Computed values

compound  case  theory  remark  result
bare tungsten(110)  reaction Ru(tmm)(CO)3 → C7H5O3Ru* + H* (by C-H scission; Ru(tmm)(CO)3 = tricarbonyl(trimethylenemethane)ruthenium) at a full inhibitor layer of pyridine (bound by pyridine → C5H4N* + ½ H2; 4.7 per nm²), less one molecule per cell,, 1.48 nm² cell  rev-vdW-DF2//r2SCAN+rVV10  not checked against measurements; the inhibitors move aside, over an unknown barrier; the top may be a constrained point on the way into the layer  transition-state energy relative to the separated reactants 0.41 eV; ΔE‡ shift of the TS level by the inhibitor (inhibited − uninhibited, best site on each) 5.41 eV
a-SiO$_{2}$ with a surface OH coverage of 4.1 per nm²  reaction O-H* + Hf(NMe2)4 → O-Hf(NMe2)3* + HNMe2 (Hf(NMe2)4 = tetrakis(dimethylamido)hafnium) at a full inhibitor layer of butyltrihydroxysilane (bound by Si(nBu)(OH)3 + H* → SiC4H11O2* + H2O; 2.8 per nm²), less one molecule per cell,, 1.45 nm² cell  ωB97M-V//r2SCAN+rVV10  not checked against measurements; from a constrained structure, not a true saddle; one patch of a glass that a learned potential made; the slab has a lower form  transition-state energy relative to the separated reactants -1.61 eV
amorphous Si3N4 with 4.3 NH2 and 4.3 NH per nm²  reaction [C8H17O3P]H* + MoCl5 → [C8H17O3P]MoCl4* + HCl at a full inhibitor layer of octylphosphonic acid (bound by OctPO3H2 + NH2* → PC8H18O3* + NH3; 4.3 per nm²), less one molecule per cell,, 1.16 nm² cell  HSE06-D3(BJ)//r2SCAN+rVV10  not checked against measurements; an unconfirmed saddle; its edge-sharing tetrahedra may be unusually reactive; one patch of a glass that a learned potential made; the reference layer relaxed to a lower form; the slab has a lower form  transition-state energy relative to the separated reactants 0.52 eV; energy barrier with respect to the adsorbed state 1.18 eV
a-HfO$_{2}$ with a surface OH coverage of 6.7 per nm²  reaction [C5H7O2]* + Hf(NMe2)4 → NMe2* + [C5H7O2]Hf(NMe2)3* (Hf(NMe2)4 = tetrakis(dimethylamido)hafnium) at a full inhibitor layer of acetylacetone (enol) (bound by Hacac + OH* → C5H7O2* + H2O; 3.3 per nm²), less one molecule per cell,, 1.19 nm² cell  rev-vdW-DF2//r2SCAN+rVV10  not checked against measurements; from a constrained structure, not a true saddle; one patch of a glass that a learned potential made; the constraint may raise the top  transition-state energy relative to the separated reactants 1.50 eV; energy barrier with respect to the adsorbed state 2.12 eV
amorphous Al2O3 with 7.2 OH per nm²  reaction Mo(C6H6)2 → Mo(C6H6)* + C6H6 at a full inhibitor layer of bis(dimethylamino)dimethylsilane (bound by SiMe2(NMe2)2 + H* → SiC4H12N* + C2H7N; 1.8 per nm²), 1.11 nm² cell  r2SCAN+rVV10  not checked against measurements; a structure isn't fully relaxed; from a constrained structure, not a true saddle; one patch of a glass that a learned potential made; the slab has a lower form  transition-state energy relative to the separated reactants 1.06 eV; ΔE‡ shift of the TS level by the inhibitor (inhibited − uninhibited, best site on each) 0.15 eV
bare ruthenium(0001)  reaction Hf(MeCp)2Me(OMe) → Hf(MeCp)2(OMe)* + Me* (Hf(MeCp)2Me(OMe) = methoxo(methyl)bis(methylcyclopentadienyl)hafnium) at a full inhibitor layer of butanethiol (bound by BuSH → C4H9S* + ½ H2; 5.7 per nm²), 1.57 nm² cell  r2SCAN+rVV10  not checked against measurements; a surface atom is drawn up, over an unknown barrier; from a constrained structure, not a true saddle; the inhibitors move aside, over an unknown barrier  transition-state energy relative to the separated reactants 5.92 eV; energy barrier with respect to the adsorbed state 6.51 eV; ΔE‡ shift of the TS level by the inhibitor (inhibited − uninhibited, best site on each) 7.63 eV